DFT results

CaCuO2 in P4/mmm (at T = 600 K) was studied in r2SCAN meta-GGA, where its 50% thermal conductivity accumulation frequency equals 140 cm-1 and its 90% thermal conductivity accumulation frequency equals 322 cm-1.
Within r²SCAN with spin–orbit coupling, conduction-band electrons in SrPdF6 in R-3 (remark: The electrons are so heavy that they may hop rather than move in bands, which the calculation assumes) is found to have a peak relaxation-time-normalized power factor at 300 K of 16 ×10¹⁰ W/(m K² s), a peak relaxation-time-normalized power factor at 600 K of 15 ×10¹⁰ W/(m K² s) and a peak relaxation-time-normalized power factor at 900 K of 11 ×10¹⁰ W/(m K² s).
Within HSE06 hybrid DFT, Sn4O(PO4)2 in P2_1/c is found to have a clamped-ion dielectric permittivity ε(∞) of 3.83, a RI of 1.96, a birefringence δ of 0.065, a sub-bandgap reflectance of 0.105 and an electronic part of the polarisability (αel) of 28.3 Å³ per formula unit.
Within r²SCAN with spin–orbit coupling, conduction-band electrons in SrAgAs in P6_3/mmc (remark: The undoped crystal's own electrons and holes change the coefficient by 10 μV/K or more up to 10¹⁸ per cm³ at 600 K and up to 10¹⁹ at 900 K, and the second set's often at heavier doping and lower temperature too. Those values hang on the gap, and on giving electrons and holes the same relaxation time. r2SCAN usually makes a gap too narrow. HSE06 gives these bands a gap of 0.32 eV) is found to have a thermopower at 300 K for a doping level of 1e+18 cm⁻³ of -107 uV/K, a thermopower at 300 K for a doping level of 1e+19 cm⁻³ of -43 uV/K and a thermopower at 300 K for a doping level of 1e+20 cm⁻³ of -71 uV/K.
Bi2O2(SO3) in P1 was studied in r2SCAN meta-GGA, where its wavenumber of the most intense Raman band equals 190 cm-1, its area % of the strongest Raman peak equals 17, its Raman scattering efficiency of the most intense mode equals 340 ×10⁻⁹ per cm per sr, its Raman efficiency (total) equals 2000 ×10⁻⁹ per cm per sr and its average high-frequency dielectric constant ε∞ equals 5.10.
Ag3Sn2Si3P6 in I-43m was studied in r2SCAN meta-GGA, where its vibrational free energy F_vib at T = 50 K equals 43 meV per atom, its vibrational free energy F_vib at T = 100 K equals 40 meV per atom, its vibrational free energy F_vib at T = 200 K equals 23 meV per atom, its vibrational free energy F_vib at T = 298 K equals -3 meV per atom, its vibrational free energy F_vib at T = 600 K equals -122 meV per atom and its vibrational free energy F_vib at T = 1000 K equals -339 meV per atom.
Within r²SCAN+U, CuNi2TeO6 in P1 (at T = 600 K) is found to have a phonon thermal conductivity of 4.0 W m⁻¹ K⁻¹, a κ_lat without phonon-isotope scattering of 4.0 W m⁻¹ K⁻¹, a lattice thermal conductivity κL for 100 nm grains of 3.0 W m⁻¹ K⁻¹, a thermal diffusivity due to phonons of 1.1 mm²/s, a constant-volume volumetric heat capacity ρc_v of 3.65 MJ/(m³ K) and a heat-capacity-weighted anharmonic linewidth-to-frequency ratio in percent of 3.8.
BaSm2PdO5 in P4/mbm (at T = 300 K) was studied in r2SCAN meta-GGA, where its 50% thermal conductivity accumulation frequency equals 61 cm-1 and its 90% thermal conductivity accumulation frequency equals 275 cm-1.
Within r²SCAN with spin–orbit coupling, holes in Pb2CdUO6 in P21/c is found to have a thermopower at 900 K for a doping level of 1e+18 cm⁻³ of 765 uV/K, a thermopower at 900 K for a doping level of 1e+19 cm⁻³ of 567 uV/K, a thermopower at 900 K for a doping level of 1e+20 cm⁻³ of 370 uV/K and a thermopower at 900 K for a doping level of 1e+21 cm⁻³ of 177 uV/K.
trirutile Al2TeO6 (at T = 600 K) was studied in r2SCAN meta-GGA, where its 50% thermal conductivity accumulation frequency equals 123 cm-1 and its 90% thermal conductivity accumulation frequency equals 372 cm-1.
Within r²SCAN+rVV10, Sr3In2As4 in Pnnm is found to have a root-mean-square displacement of Sr along one axis at 298 K of 0.108 angstrom, a root-mean-square displacement of In along one axis at 298 K of 0.098 angstrom and a root-mean-square displacement of As along one axis at 298 K of 0.097 angstrom.
Within r2SCAN meta-GGA, Y2Al3Si2 in C2/m is found to have a directionally averaged linear thermal expansion coefficient αL at 1000 K of 13.4 ppm/K.